Compound  Space group  Case  Theory  Remark  Result
antipolar o-Hf0.5Zr0.5O2 (Pbca) doped with 6.25 cat.% Y and with H on 3.12% of the anion sites  -  unstressed, disorder represented by a single Hf15Zr15Y2O62H2 quasirandom cell  r2SCAN+rVV10  -  effective coordination of O atoms 3.4; mean bond length at O sites 2.142 Å; effective coordination of H atoms 3.0; mean bond length at H sites 2.158 Å
amorphous Ga-Zn oxide (Ga:Zn = 2:1)  -  O atom (neighbours Ga at 1.83 Å (which has 4 O), Ga at 1.85 Å (4 O), Zn at 1.96 Å (4 O)), defect-free, quenched sample 8  r2SCAN  not checked against measurements; a learned potential made the glass  initial-state ΔBE(O 1s) vs. the O mean in the defect-free film 0.10 eV
2nd intermediate of H3O⁺-mediated acid hydrolysis of the Si–O bond of Si(OSiH3)F2–OSiH3 (cluster model, SiO2) in aqueous solution  -  4 further explicit waters, etchant at 1 mol/L, associative path; at this point: adduct  ωB97M-V/SMD//B3LYP-D4  -  Wiberg bond index of the Si–O bond to the leaving group 0.41; intrinsic atomic orbital (IAO) charge on the Si center 1.99 e; IAO partial charge of the leaving oxygen atom -0.85 e
Sc-Al compound ScAl  Pm-3m, cubic  Li dopant on a Sc site (Li_Sc)  optB86b-vdW on r2SCAN geometries  not checked against measurements  heat of solution of lithium (references: bulk Li and bulk Sc) 0.49 eV
amorphous multicomponent oxide with In, Ga and Zn cations in a mole ratio of 1:3:6  -  nearest metal to an H on metal at an O vacancy holding two H (charge 0)  LAK on r2SCAN geometries  such values missed their lab check; a learned potential made the glass  mean absolute ⁶⁷Zn quadrupolar coupling constant C_Q over 7 sites where that atom is Zn 30.6 MHz; lower end of the range of ⁶⁷Zn C_Q magnitudes across 7 sites occupied by zinc 13.6 MHz; unsigned ⁶⁷Zn QCC (C_Q), max. over 7 Zn sites 45.8 MHz; ⁶⁷Zn C_Q magnitude std. dev. (1σ, 7 Zn sites) 11.3 MHz
Si-O hydrolysis step in acidic wet etching of SiO2 (modeled by the SiF3-OSiH3 cluster) with aqueous H3O⁺  -  associative path, 1 extra explicit water, 1 M etchant  PBE0-D3(BJ)/SMD//B3LYP-D4  this method missed its lab check; a structure keeps a stray imaginary mode; with so few waters the separated reactants lie too high, so the etchant seems too reactive  ΔG of the second intermediate vs. separated reactants (adduct, 25 °C) 82.7 kJ/mol
interstitial Cu near the interface of amorphous HfO2 on amorphous In3GaZn2O8  -  0.5 Å into the amorphous In3GaZn2O8 from interface 2, bonded to 4 O + 1 Zn at charge +3, bonded to 2 O + 1 Zn at charge +1  r2SCAN  one site in one model; shallow levels aren't counted; includes a wider rearrangement of the stack  stable charge state at the VBM of amorphous In3GaZn2O8 3 e; stable charge state at the CBM of amorphous In3GaZn2O8 2 e
zinc-blende ZnS  F-43m  interstitial F  DD-RSH-CAM  a lower state may be missing; this method missed its lab check  (1+/1-) defect level above the top of the valence band 0.94 eV; (1+/1-) defect level below the bottom of the conduction band 3.15 eV
α-cristobalite SiO2(101) with 4.9 single silanols per nm²  -  reaction O-Zr(C5H5)(NMe2)(OH)* + H2O → O-Zr(C5H5)(OH)2* + HNMe2 (co-reactant's ligand exchange; following O-H* + ZrCp(NMe2)3 → O-Zr(C5H5)(NMe2)2* + HNMe2 and then O-Zr(C5H5)(NMe2)2* + H2O → O-Zr(C5H5)(NMe2)(OH)* + HNMe2; the grafted Zr is bonded to one O of the surface), 1.63 nm² cell  r2SCAN+rVV10  -  Zr–O interatomic distance for the new bond in the product structure 2.00 Å; H–O interatomic distance for the new bond in the product structure 0.98 Å
hexagonal La2O3  P-3m1, trigonal  Hf dopant on a La site paired with a La monovacancy (Hf_La–V_La), charge state -2, at the O site coordinated by 4 La at 2.37–2.45 Å  r2SCAN  -  Q_O (Bader, single atom at r = 1.2 Å from the defect centre) -1.35 e; Q_O (Bader, single atom at r = 2.2 Å from the defect centre) -1.38 e; Q_La (Bader, single atom at r = 2.3 Å from the defect centre) 2.07 e; Q_O (Bader, single atom at r = 2.3 Å from the defect centre) -1.35 e; Q_O (Bader, single atom at r = 2.9 Å from the defect centre) -1.38 e; Q_O (Bader, single atom at r = 3.1 Å from the defect centre) -1.39 e
polar orthorhombic (Pca21) HfO2 with Ti on 6.25% of the cation sites  -  (001) film at 0% biaxial strain, one quasi-random Hf30Ti2O64 cell, lowest unconstrained path found for polarization reversal in 32 formula units  r2SCAN  not checked against measurements  energy barrier to polarisation reversal, ΔEb 36.8 meV per formula unit
bare Co(0001)  -  surface Co atom (bonded to 9 Co, and to C of the adsorbate; 0.1 Å above the adsorbate-free surface's top heavy atom; one of 3 alike) beside the adsorbed product of the step Mo(CO)6 → Mo(CO)5* + CO*, coverage 1.19 per nm²  PBEsol ΔSCF on r2SCAN+rVV10 geometries  its lab check passed, but had no case like this; its calibration, in a metal, may not carry over; the product may have lower forms; about the mean of a spin-split line  Co 2p3/2 core-level binding energy (CLBE, Fermi-level reference, aligned to one measured peak) 778.19 eV
reaction Rh(C2H4)2(acac)* → Rh(C2H4)2* + acac* on Rh(211) precovered with 1.7 acac per nm²  -  1.78 nm² cell, acac: acetylacetonate  RPBE//rev-vdW-DF2  a lower path may have been missed; DFT didn't follow the whole path; the reactant is unbound in this method, so this means little  intrinsic activation energy of the surface step, from the adsorbed reactant 0.41 eV
N on O's site with added H near the interface of amorphous SiO2 on amorphous InGaZnO4  -  6.3 Å into the amorphous InGaZnO4 from interface 2  HSE06  one site in one model; not checked against measurements  hydrogen binding energy with respect to interstitial H 6.0 Å into amorphous InGaZnO4 (positive = bound), Fermi level at the conduction-band minimum of amorphous InGaZnO4 0.91 eV
adsorbate-free Pt(111) surface  -  ordered monolayer of the sulfonic acid C6H6O3S (R-SO3H → RSO3* + ½ H2, R = phenyl), Γ = 3.75 molecules nm⁻², 1/cell  optB88-vdW on rev-vdW-DF2 geometries  this kind of calculation missed its lab check; such changes were mostly too negative; noisy by about 0.05 eV; includes a rearrangement of the surface  work function change upon coating -2.69 eV
Ta on free-standing pristine 1L 1H-WSe2 under +2% biaxial strain (tensile)  -  -  HSE06+rVV10 on r2SCAN+rVV10 geometries  not checked against measurements; the top is a crossing of two electronic states; assumes that the spin changes freely  penetration barrier through the sheet from the most stable site 3.60 eV
RuO4 on CH3/Ru(0001) at a precoverage of 5.9 CH3/nm²  -  in-plane cell area 1.02 nm²  optB88-vdW//rev-vdW-DF2  the same calculation in rev-vdW-DF2 missed its lab check on clean surfaces; an adsorbed state may be short-lived; it may split as it lands  adsorption energy ΔE_ads (exothermic negative) -4.00 eV
SiH2Cl2 adsorbate on a CoSi(100) slab with Co/Si termination and 1.9 preadsorbed C5H5 per nm²  -  in-plane cell area 1.56 nm²  rev-vdW-DF2  -  net Bader charge of the adsorbate -0.33 e; work function change upon adsorption, ΔΦ 0.26 eV; highest harmonic wavenumber of the adsorbate 2121 1/cm
amorphous Ga-Zn oxide (Ga:Zn = 1:1)  -  H atom (neighbours Zn at 1.68 Å (which has 4 O), Zn at 1.73 Å (4 O); nearest O at 2.52 and 2.59 Å) at interstitial H (charge -1; as H on metal; nearest metals Zn at 1.7 Å, Zn at 1.7 Å, Ga at 2.6 Å, Ga at 3.0 Å and Zn at 3.4 Å)  r2SCAN  such values missed their lab check, which had only other elements; a learned potential made the glass; the structure isn't a minimum in HSE06; usually not the lowest form at this charge; the sign means little, as η is near 1  ²H quadrupole coupling constant C_Q -0.036 MHz; η (EFG) 0.94
reaction Cu(dmap)2* → Cu(dmap)* + dmap* on Al-terminated θ-CuAl2(001) precovered with 10.9 O per nm²  -  1.83 nm² cell, dmap: 1-dimethylamino-2-propoxide  rev-vdW-DF2  this method puts whole depositions too far uphill; the surface itself rearranges; the layer rearranges into a higher form than its reference, and a lower one may exist; an adsorbed state may be short-lived; it may split as it lands; the layer rearranges into a lower form than its reference; the layer has a lower arrangement that the search missed  ΔE_rxn (species adsorbed separately) -2.52 eV
corundum (Al2O3)  -  C dopant on an Al site paired with an Al monovacancy (C_Al–V_Al), charge +2, spin 2, about C1 symmetry, nucleus: C with 3 O at 1.28 to 1.29 Å, part of the defect, 6.86 Å from the atom with the most spin  HSE06  the ground state is unsure  ¹³C hyperfine tensor eigenvalue with the smallest absolute value -0.10 MHz; A(¹³C) principal value (second largest in magnitude) -0.34 MHz; A(¹³C) principal value (largest in magnitude) 0.47 MHz; core-polarization contribution to the ¹³C isotropic hyperfine coupling constant 0.00 MHz
non-crystalline Al3O3N  -  reaction Al-N + NH3 → Al-NH2 + H-N of one molecule with one Al-N bond, at one 1.92 Å bond picked as typical, with the attacked Al bonded to 2 O and 2 N, and the leaving N to 4 Al at angles of 100°, 101° and 113° to the bond, with the molecule beside it, before it reacts  r2SCAN+rVV10  a learned potential made the glass; other bonds change too  distance between the attacked Al and the leaving N 1.93 Å; distance between the attacked Al and the N of the molecule 3.01 Å; interatomic distance between the reacting molecule's N and the migrating H 1.02 Å; interatomic distance between the departing N and the migrating H 2.84 Å
amorphous Ga2O3 (a-Ga2O3)  -  O atom (bonded to 3 Ga; 3.14 Å from the defect) at interstitial H (charge +1; as a hydroxyl; nearest metals Ga at 2.3 Å, Ga at 2.4 Å, Ga at 2.7 Å, Ga at 2.7 Å and Ga at 3.0 Å)  HSE06 on r2SCAN geometries  such values missed their lab check; a learned potential made the glass  ¹⁷O quadrupolar coupling constant C_Q 5.12 MHz
non-crystalline GeS2  -  reaction S-S + HBr → S-Br + H-S of one molecule with one S-S bond, at one 2.06 Å bond picked for a low transition state, with the attacked S bonded to 1 S and 1 Ge, and the leaving S to 2 S at an angle of 107° to the bond, in the product  r2SCAN+rVV10  a learned potential made the glass  Bader charge on S at the site of attack -0.22 e; leaving S Bader charge 0.03 e; Bader charge on the Br atom of the molecule -0.15 e; QTAIM charge of the transferred H atom 0.01 e
bare Ta(110) slab  -  surface Ta atom (bonded to 10 Ta, and to 2 O of the adsorbate; 0.1 Å above the adsorbate-free surface's top heavy atom; one of 2 alike) beside reacted O3 (split into 3 × O (on Ta)), areal coverage of 0.81 per square nanometer  r2SCAN on r2SCAN+rVV10 geometries  other products may be lower  Bader effective charge of tantalum in the ground state 0.73 e; Bader charge on Ta in the core-hole state, including the charge of the hole 0.04 e
calcium fluoride CaF2  Fm-3m, cubic  Ni interstitial (Ni_i), in the lowest-energy configuration along its migration path  r2SCAN  a rival form or path lies close; the supercell may bias an open shell's anisotropy; not checked against measurements  P_min (q = +2, EF at VBM), lowest principal value of the elastic dipole tensor Pij (P > 0 for expansion) 7.9 eV; intermediate principal value of the elastic dipole tensor (positive = expansive) for charge state +2, Fermi level at the VBM 7.9 eV; maximum eigenvalue of the elastic dipole tensor Pij for q = +2 and EF = E_VBM (positive = expansive) 15.4 eV
amorphous InGaO_x (In/Ga = 3/1)  -  O atom (bonded to 3 In; 3.77 Å from the defect) at an O vacancy (charge 0; the missing O was bonded to 3 In and 1 Ga; nearest metals In at 1.7 Å, In at 2.0 Å, Ga at 2.4 Å, In at 2.7 Å and In at 3.6 Å)  r2SCAN  not checked against measurements; a learned potential made the glass; with the core hole its sign may differ  initial-state ΔBE(O 1s) vs. the O mean in the defect-free film -0.10 eV; initial-state O 1s core-level shift (CLS) from the same atom's binding energy in the pristine structure 0.00 eV
SiH4* → SiH3* + H* elementary reaction on Si-terminated PtSi ((011) facet, axes b < a < c) with an F precoverage of 10.1 per nm²  -  in-plane cell area 1.58 nm²  harmonic transition-state theory on rev-vdW-DF2  this method missed its lab check on clean surfaces' barriers; the surface itself rearranges; the layer rearranges into a lower form than its reference; an adsorbed state may be short-lived; it may split as it lands; the layer has a lower arrangement that the search missed; counts from the reactant's rearranged layer; the top may be too high, as its layer is in a higher form than the reactant's; may include a further rebuilding of the surface; the barrier may be too low, as DFT didn't follow the whole path  lg(k_fwd/s⁻¹) at 200 °C 1.2; lg(k_fwd/s⁻¹) at 300 °C 2.7; lg(k_fwd/s⁻¹) at 400 °C 3.8
CH3NCCH2* on Al-terminated Ni2Al3(10-11)  -  -  detailed balance with unit sticking on RPBE//rev-vdW-DF2  the same calculation in rev-vdW-DF2 missed its lab check on binding energies  lg(k_des/s⁻¹) at T = 200 °C -5.0; lg(k_des/s⁻¹) at T = 300 °C -0.8; lg(k_des/s⁻¹) at T = 400 °C 2.1
hydroxylated rutile SnO2(110), with 4.7 terminal OH and 4.7 bridging OH per nm², after replacing 7.0 OH per nm² by Br  -  1.29 nm² cell  r2SCAN+rVV10  sensitive to the slab's thickness  change in vacuum level on surface modification, aligned to the potential in the slab interior 0.74 eV
tantalum carbide TaC  Fm-3m, cubic  vacancy-assisted In migration, at a C lattice site with a paired C vacancy, rich limits bounded by the pure elements or by spontaneously forming vacancies, no competing compounds included  PBEsol on r2SCAN geometries  the same calculation in r2SCAN missed its lab check; diffusion in real samples may be far faster  diffusion activation energy at the equilibrium vacancy concentration under Ta-rich conditions 2.97 eV; diffusion activation energy at the equilibrium vacancy concentration under C-rich conditions 3.39 eV
dimerized Si(100)-(2×1) with one terminal Si-H bond per dimer atom  -  etch step (*Si)2(*SiH)SiI + I2(g) → (*Si)(*SiH)SiI2 + *SiI (I2 breaking the Si-Si back bond), simulation cell of 1.18 nm²  transition-state theory on RPBE//r2SCAN+rVV10  r2SCAN+rVV10 missed its lab check on barriers; a lower path may exist  log10 reaction rate (s⁻¹ per free site, from gas, 1 Torr, 25 °C) -31.7; log10 reaction rate (s⁻¹ per free site, from gas, 1 Torr, 250 °C) -17.4; log10 reaction rate (s⁻¹ per free site, from gas, 1 Torr, 600 °C) -9.6